At the GGA-PBEsol level, ScSi2NbO8 in I-4m2 shows a Debye temperature derived from elastic moduli of 759.7 K. According to DD-r²SCANH, zinc-blende BeSe in F-43m (+1.5% biaxial strain in the (001) plane) has a theoretical Eg^dir of 5.712 eV. As measured, unstrained BeSe (zincblende, F-43m) has a smallest direct gap of 5.5 eV (direct gap at zone centre). At the r²SCAN level, PtAg2 in I4/mmm shows an electrical resistivity at 300 K of 3.3 μΩ·cm. At the MACE-MPA-0 (machine-learned potential) level, Zr3Ti3Ge2As in P-62m shows a bulk elastic modulus of 147 GPa.